Calculated properties

HSE06 gives InCu3O6 (Cmmm, #65) a maximum local spin moment of 1.008 μB.
HSEsol gives Ba2FeNbO6 (BFN) (Fm-3m, #225) a maximum local spin moment of 4.219 μB.
PBEsol+SOC gives NiTa2Cl12 (P-1) (-3.6% uniaxial strain along [100]) a maximum local spin moment of 1.394 μB and a largest absolute orbital contribution to an atom's magnetic moment of 0.145 μB.
LDA gives FeS6F2 (P-1, #2) (spins alternating (010) planes) a maximum local spin moment of 3.557 μB.
PBEsol+U predicts that MnNaPO5 (P-1, #2) has a maximum local spin moment of 2.749 μB.
When unstrained ErAl2 (Fd-3m) is measured, the ordered moment is 8.8 μB (for Er, neutron diffraction). PBEsol predicts that cubic Laves phase erbium dialuminide (+2.4% biaxial strain in the (001) plane, other dimensions held) has a maximum local spin moment of 2.472 μB and a direction-averaged in-plane stress σ_ip (positive for tension) of 3.517 GPa.
LDA gives VBaI4 (P2/m, #10) (spins up-up-down) a maximum local spin moment of 2.738 μB and a total energy difference ΔE relative to the FM-initialised state of -2.303 meV per V atom.
PBEsol gives cubic RbNiF3 (Pm-3m) a maximum local spin moment of 1.555 μB.